First-principles data

| Crystal | Space group | Case | Method | Remark | Electron density-of-states effective mass (HSE06) [m_0] |
|---|---|---|---|---|---|
| Sr2CaTi3O9 | P4/mmm | carriers: electrons | HSE06 with spin-orbit coupling where it matters, at 300 K | - | 1.65 |
| SrLa2Sc2O7 | I4/mmm | - | HSE06 with spin-orbit coupling where it matters, at 300 K | - | 0.78 |
| orthorhombic MgSnN2 | - | - | HSE06 with spin-orbit coupling where it matters, at 300 K | - | 0.20 |
| Sc2Ge2O7 | Fd-3m | - | HSE06 with spin-orbit coupling where it matters, at 300 K | - | 5.91 |
| Mg2Ti3O8 | P6_3mc | - | HSE06 with spin-orbit coupling where it matters, at 300 K | - | 7.01 |
| Ba(BrO3)2 | C2/c | - | HSE06 with spin-orbit coupling where it matters, at 300 K | - | 3.35 |
| ZnIn2SnO6 | Ibca | carriers: electrons | HSE06 with spin-orbit coupling where it matters, at 300 K | - | 0.24 |
| CsCl-type MgO | - | - | HSE06 with spin-orbit coupling where it matters, at 300 K | - | 0.30 |
| delafossite AgAlO2 | R-3m | - | HSE06 with spin-orbit coupling where it matters, at 300 K | - | 0.65 |
| Mg2WO5 | Cmcm | - | HSE06 with spin-orbit coupling where it matters, at 300 K | - | 1.54 |
| Bi3NbO7 | C222_1 | - | HSE06 with spin-orbit coupling where it matters, at 300 K | - | 0.73 |
| NaTa3O8 | Ibam | carriers: electrons | HSE06 with spin-orbit coupling where it matters, at 300 K | - | 1.43 |
| MgSiAsP | I2_12_12_1 | carriers: electrons | HSE06 with spin-orbit coupling where it matters, at 300 K | - | 0.34 |
| PrZrO2N | P2_1/c | - | HSE06 with spin-orbit coupling where it matters, at 300 K | without spin-orbit coupling | 0.79 |
| Mg2TeO5 | C2/c | - | HSE06 with spin-orbit coupling where it matters, at 300 K | - | 0.45 |
| CaCdO2 | P4/mmm | - | HSE06 with spin-orbit coupling where it matters, at 300 K | - | 0.23 |
| PbZrO4 | I4_1/a | - | HSE06 with spin-orbit coupling where it matters, at 300 K | - | 0.44 |
| ordered Ga0.75Al0.25P | I-42m | carriers: electrons | HSE06 with spin-orbit coupling where it matters, at 300 K | - | 1.32 |
| Sr3Zr2O7 | I4/mmm | - | HSE06 with spin-orbit coupling where it matters, at 300 K | - | 1.04 |
| Zn2In2O5 | R3m | - | HSE06 with spin-orbit coupling where it matters, at 300 K | - | 0.23 |
| wurtzite-derived Zn3MoN4 | - | - | HSE06 with spin-orbit coupling where it matters, at 300 K | - | 3.75 |
| Bi6MoO12 | R-3 | - | HSE06 with spin-orbit coupling where it matters, at 300 K | - | 0.93 |
| ordered Hg0.25Cd0.75O | Pmn2_1 | - | HSE06 with spin-orbit coupling where it matters, at 300 K | - | 0.12 |
| BaNb2O6 | Pmma | - | HSE06 with spin-orbit coupling where it matters, at 300 K | - | 1.97 |
| BaCu2O2 | I4_1/amd | - | HSE06 with spin-orbit coupling where it matters, at 300 K | - | 0.42 |
| AgPtO2 | P2/m | - | HSE06 with spin-orbit coupling where it matters, at 300 K | - | 1.19 |
| Pb3Mg2O8 | P6_3mc | - | HSE06 with spin-orbit coupling where it matters, at 300 K | - | 0.27 |
| n = 2 Ruddlesden–Popper Sr3Ti2O7 | - | carriers: electrons | HSE06 with spin-orbit coupling where it matters, at 300 K | - | 1.41 |
| Ga4SnO8 | C2/m | - | HSE06 with spin-orbit coupling where it matters, at 300 K | - | 0.29 |
| Y6TeO12 | R-3 | - | HSE06 with spin-orbit coupling where it matters, at 300 K | - | 0.81 |
| LaTaON2 | Fmmm | - | HSE06 with spin-orbit coupling where it matters, at 300 K | - | 1.08 |
| CaV2O6 | C2/m | - | HSE06 with spin-orbit coupling where it matters, at 300 K | - | 10.74 |